DFT results

The (211) surface of CoNi3B4 (space group Amm2) was studied in PET-MAD (on structures that it relaxed, not DFT), where its activation energy for dissociative chemisorption of H2O(g) (ML potential energies and geometries) equals 0.30 eV and its ΔE‡(H2O* dissociation, MLIP//MLIP) equals 0.79 eV.

The (102) surface of ZnAl (space group P4/nmm) was studied in PET-MAD, on structures that it relaxed and DFT didn't (remark: on (102), nearest to Al), where its activation energy for dissociative chemisorption of H2O(g) (ML potential energies and geometries) equals 0.32 eV, its ΔE‡(H2O* dissociation, MLIP//MLIP) equals 0.68 eV, its transition-state energy E_TS for dissociative adsorption of H2O (ML force field for both relaxation and energies) equals 0.32 eV and its machine-learned force field (MLFF) energy of side-by-side H2O dissociation products at MLFF-optimized geometries equals -0.50 eV.

Within PET-MAD (on structures that it relaxed, not DFT), the (101) surface of Pt5Au (space group P4/mmm) is found to have an activation energy for dissociative chemisorption of H2O(g) (ML potential energies and geometries) of 0.20 eV and a ΔE‡(H2O* dissociation, MLIP//MLIP) of 0.81 eV.